Simulation summary

| formula | space group | case | theory | result |
|---|---|---|---|---|
| Pb4La2O7 | P-1 | gap: HSE06, wavelength: 589, thickness: 500 | r²SCAN with spin-orbit coupling, by independent particles and with the shift to HSE06's gap | polarization-dependent absorption edge shift including spin-orbit effects 0.23 eV; absorption coefficient at 589 nm with SOC 0 per μm; upper limit of solar power conversion efficiency (PCE) for a 500 nm film with SOC included 2.5 %; electronic part of the relative permittivity at the IPA level with spin-orbit effects 4.87; Abbe number νd with spin-orbit interaction included 12.8 |
| Tl2MgSnTe4 | I-42m | gap: HSE06, wavelength: 589, thickness: 500 | r²SCAN with spin-orbit coupling, by independent particles and with the shift to HSE06's gap | polarization-dependent absorption edge shift including spin-orbit effects 0.15 eV; absorption coefficient at 589 nm with SOC 23.19 per μm; upper limit of solar power conversion efficiency (PCE) for a 500 nm film with SOC included 17.5 %; electronic part of the relative permittivity at the IPA level with spin-orbit effects 11.22 |
| Cd3Te2S | P3m1 | gap: HSE06, wavelength: 589, thickness: 500 | r²SCAN with spin-orbit coupling, by independent particles and with the shift to HSE06's gap | polarization-dependent absorption edge shift including spin-orbit effects 0.30 eV; absorption coefficient at 589 nm with SOC 3.48 per μm; upper limit of solar power conversion efficiency (PCE) for a 500 nm film with SOC included 19.9 %; electronic part of the relative permittivity at the IPA level with spin-orbit effects 6.89 |
| SnAs4O12 | Pbcn | gap: HSE06, wavelength: 589, thickness: 500 | r²SCAN with spin-orbit coupling, by independent particles and with the shift to HSE06's gap | polarization-dependent absorption edge shift including spin-orbit effects 0.31 eV; absorption coefficient at 589 nm with SOC 0 per μm; upper limit of solar power conversion efficiency (PCE) for a 500 nm film with SOC included 0.0 %; electronic part of the relative permittivity at the IPA level with spin-orbit effects 3.07; Abbe number νd with spin-orbit interaction included 42.3 |